Computed values

initially bare ZrN(100), after adsorbing 2.4 I per nm² (0.84 nm² cell) was studied in rev-vdW-DF2//r2SCAN+rVV10, where its work function equals 4.69 eV and its change in work function from the unmodified surface equals 1.97 eV.

An isolated 3.03 nm thick (0001) slab of hexagonal TaN (tantalum nitride) (space group P$\bar{6}$m2) (21 atomic layers, symmetric Ta termination) was studied in DFT (r2SCAN) (remark: this method missed its lab check on elements' work functions; magnetic here, unlike the bulk, perhaps spuriously), where its work function equals 5.13 eV.

Within rev-vdW-DF2, an adlayer of atomic Ni on Ni/Si-terminated NiSi(010) (axes b < a < c) (1.16 nm² surface supercell) is found to have a work function (0.9 per nm²) of 5.04 eV and a mean Bader charge per adsorbate (0.9 per nm²) of -0.38 e.

A freestanding NW (wire axis ∥ [10$\bar{1}$0], D = 0.74 nm) of trigonal Al$_{3}$Ni$_{2}$ (space group P$\bar{3}$m1) (22 atoms/cell, cell formula Al$_{14}$Ni$_{8}$) was studied in DFT (r2SCAN) (remark: this method missed its lab check on elements' work functions; partly reconstructed from the ideal cut; a lower structure may have been missed; counted from a Fermi level inside its gap), where its work function equals 4.36 eV.

Within RPBE on rescaled r2SCAN geometries, an isolated 3.99 nm thick (110) slab of cubic Nb (niobium) (space group Im$\bar{3}$m) (17-layer slab) (remark: this method missed its lab check on elements' work functions) is found to have a work function of 4.36 eV.

An isolated 2.94 nm thick (110) slab of tetragonal MoSi$_{2}$ (molybdenum disilicide) (space group I4/mmm) (13 atomic planes, ordered array of 5.6 N adatoms per nm² on the upper surface) was studied in DFT (r2SCAN) (remark: this method missed its lab check on elements' work functions), where its work function (mean of the top and bottom faces) equals 4.50 eV.

Within DFT (r2SCAN), an isolated 0.7 nm thick (112) slab of tetragonal Al$_{3}$Hf (space group I4/mmm) (D0_22 structure, 3 atomic layers thick) (remark: this method missed its lab check on elements' work functions) is found to have a work function of 4.07 eV.

initially clean Co(0001) after adsorption of 9.5 H atoms per nm² (surface unit cell of 0.63 nm²) was studied in rev-vdW-DF2//r2SCAN+rVV10 (remark: r2SCAN+rVV10 missed its lab check on level shifts), where its work function equals 5.24 eV and its change in work function from the unmodified surface equals 0.00 eV.

Within RPBE on rescaled r2SCAN geometries, a free-standing 0.45 nm thick (0001) film of Re (space group P63/mmc) (2 atomic layers) (remark: this method missed its lab check on elements' work functions) is found to have a work function of 4.59 eV.

A free-standing 0.92 nm diameter [10-10] nanowire of Al3Ir (space group P63/mmc) (32 atoms per repeat, as Al24Ir8) was studied in PBEsol on rescaled r2SCAN geometries (remark: this method missed its lab check on elements' work functions; partly reconstructed from the ideal cut), where its work function equals 4.28 eV.

Within r2SCAN+rVV10, initially clean Ag(111) after adsorption of 13.9 O atoms per nm² (surface unit cell of 0.86 nm²) (remark: a rebuilt layer, which a real surface needn't reach; this method missed its lab check on level shifts) is found to have a work function of 5.33 eV and a change in work function from the unmodified surface of 0.82 eV.

Within rev-vdW-DF2, adsorbed OH on Al/Cu-terminated η2-CuAl(001), axes b < c < a (1.23 nm² surface supercell) (remark: the surface itself rearranges; lies above a mixture of thinner and denser layers in rev-vdW-DF2) is found to have a work function (2.4 per nm²) of 3.90 eV and a mean Bader charge per adsorbate (2.4 per nm²) of -0.90 e.

Within r2SCAN+rVV10, initially clean Au(100) after adsorption of 23.8 F atoms per nm² (surface unit cell of 1.34 nm²) (remark: a rebuilt layer, which a real surface needn't reach; this method missed its lab check on level shifts) is found to have a work function of 7.62 eV and a change in work function from the unmodified surface of 2.50 eV.

Within DFT (r2SCAN), a freestanding NW (wire axis ∥ [100], D = 1.7 nm) of tetragonal TaP (tantalum phosphide) (space group I4$_{1}$md) (48 atoms/cell, cell formula Ta$_{24}$P$_{24}$) (remark: this method missed its lab check on elements' work functions; magnetic here, unlike the bulk, perhaps spuriously) is found to have a work function of 4.21 eV.

A free-standing 3.1 nm thick (111) film of Cu (space group Fm-3m) (15 atomic layers, with 9 O atoms/nm² adsorbed in an ordered layer on the top face) was studied in DFT (r2SCAN) (remark: this method missed its lab check on elements' work functions; magnetic here, unlike the bulk, perhaps spuriously), where its work function (mean of the top and bottom faces) equals 5.80 eV.

A free-standing 1.27 nm thick (101) film of Os2Al3 (space group I4/mmm) (21 atomic layers, both faces Al-terminated and cut 0.59 Å above the next Al layer) was studied in DFT (r2SCAN) (remark: this method missed its lab check on elements' work functions; magnetic here, unlike the bulk, perhaps spuriously), where its work function equals 3.92 eV.

Within r2SCAN on rescaled PBEsol geometries, an isolated 0.73 nm thick (110) slab of cubic Ni (nickel) (space group Fm$\bar{3}$m) (6-layer slab) (remark: this method missed its lab check on elements' work functions) is found to have a work function of 4.12 eV.

Within rev-vdW-DF2//r2SCAN+rVV10, initially clean Ta(110) after adsorption of 26.1 O atoms per nm² (surface unit cell of 0.92 nm²) (remark: a rebuilt layer, which a real surface needn't reach; r2SCAN+rVV10 missed its lab check on level shifts) is found to have a work function of 5.23 eV and a change in work function from the unmodified surface of 0.30 eV.

Within PBEsol on rescaled r2SCAN geometries, a freestanding NW (wire axis ∥ [100], D = 2.44 nm) of cubic AlIr (space group Pm$\bar{3}$m) (104 atoms/cell, cell formula Al$_{52}$Ir$_{52}$) (remark: this method missed its lab check on elements' work functions) is found to have a work function of 4.35 eV.

Within rev-vdW-DF2//r2SCAN+rVV10, initially clean Pd(111) after adsorption of 3.8 O atoms per nm² (surface unit cell of 0.79 nm²) (remark: its electronic state is in doubt; r2SCAN+rVV10 missed its lab check on level shifts; r2SCAN+rVV10's magnetism here may be an artefact) is found to have a work function of 5.95 eV and a change in work function from the unmodified surface of 0.45 eV.

Within DFT (r2SCAN), a freestanding NW (wire axis ∥ [001], D = 0.95 nm) of orthorhombic PtSi (platinum silicide) (space group Pnma) (28 atoms/cell, cell formula Pt$_{14}$Si$_{14}$) (remark: this method missed its lab check on elements' work functions; partly reconstructed from the ideal cut; counted from a Fermi level inside its gap) is found to have a work function of 4.67 eV.

A free-standing 0.43 nm diameter [001] nanowire of Al3Ti (space group I4/mmm) (D022 structure, 8 atoms per repeat, as Al6Ti2) was studied in PBEsol on rescaled r2SCAN geometries (remark: this method missed its lab check on elements' work functions; partly reconstructed from the ideal cut), where its work function equals 3.69 eV.

initially clean Al(100) after adsorption of 6.3 Br atoms per nm² (surface unit cell of 1.27 nm²) was studied in rev-vdW-DF2//r2SCAN+rVV10 (remark: a rebuilt layer, which a real surface needn't reach; r2SCAN+rVV10 missed its lab check on level shifts), where its work function equals 5.59 eV and its change in work function from the unmodified surface equals 1.15 eV.

Within rev-vdW-DF2, an adsorbed layer of CH$_{2}$CHCH$_{2}$ on Al-terminated NiAl(100) (1.0 nm² surface supercell) is found to have a work function (1.0 per nm²) of 4.30 eV, a mean Bader charge per adsorbate (1.0 per nm²) of -1.95 e, a work function (2.0 per nm²) of 4.38 eV, a mean Bader charge per adsorbate (2.0 per nm²) of -1.93 e, a work function (3.0 per nm²) of 4.43 eV and a mean Bader charge per adsorbate (3.0 per nm²) of -1.91 e.

Within RPBE on rescaled r2SCAN geometries, a free-standing 0.81 nm diameter [110] nanowire of Mo3Al (space group Pm-3n) (24 atoms per repeat, as Al6Mo18) (remark: this method missed its lab check on elements' work functions) is found to have a work function of 3.47 eV.

Within DFT (r2SCAN), an isolated 1.83 nm thick (100) slab of cubic Al$_{2}$Sc (space group Fd$\bar{3}$m) (19 atomic layers, symmetric Al termination) (remark: this method missed its lab check on elements' work functions) is found to have a work function of 4.33 eV.

an adlayer of ZrCp on Al-terminated D023-ZrAl3(110) (2.45 nm² cell) was studied in rev-vdW-DF2, where its work function (2.0 per nm²) equals 4.06 eV, its mean Bader charge per adsorbate (2.0 per nm²) equals 0.62 e, its work function (2.9 per nm²) equals 3.98 eV, its mean Bader charge per adsorbate (2.9 per nm²) equals 0.56 e, its work function (3.3 per nm²) equals 3.88 eV and its mean Bader charge per adsorbate (3.3 per nm²) equals 0.52 e.

An isolated 0.76 nm thick (111) slab of cubic CoSi (cobalt monosilicide) (space group P2$_{1}$3) (N-covered top face (3 atoms per nm², ordered), Co termination cut 0.71 Å above the next Si layer, opposite face unlike it, 12 atomic planes) was studied in DFT (r2SCAN) (remark: this method missed its lab check on elements' work functions; magnetic here, unlike the bulk, perhaps spuriously), where its work function (mean of the top and bottom faces) equals 5.15 eV.

Within DFT (r2SCAN), an isolated 1.58 nm thick (010) slab of orthorhombic TiSi$_{2}$ (titanium disilicide) (space group Cmcm) (atomic layers: 11, termination: Si on Ti (both surfaces), as-cut outer layer spacing: 1.99 Å) (remark: this method missed its lab check on elements' work functions) is found to have a work function of 5.26 eV.

An isolated 0.66 nm thick (112) slab of tetragonal NbP (niobium phosphide) (space group I4$_{1}$md) (non-symmetric slab, 6 layers of atoms, niobium-terminated upper face decorated with ordered nitrogen adatoms at an areal density of 3.4 nm⁻²) was studied in RPBE on rescaled r2SCAN geometries (remark: this method missed its lab check on elements' work functions), where its work function (mean of the top and bottom faces) equals 4.39 eV.

Within DFT (r2SCAN), a free-standing 0.57 nm diameter [010] nanowire of PdSi (space group Pnma) (6 atoms per repeat, as Pd3Si3) (remark: this method missed its lab check on elements' work functions; counted from a Fermi level inside its gap) is found to have a work function of 4.73 eV.

A free-standing 0.79 nm thick (10-10) film of NbSi2 (space group P6222) (11 atomic layers, both faces Si-terminated and cut 0.66 Å above the next Si layer) was studied in RPBE on rescaled r2SCAN geometries (remark: this method missed its lab check on elements' work functions), where its work function equals 4.32 eV.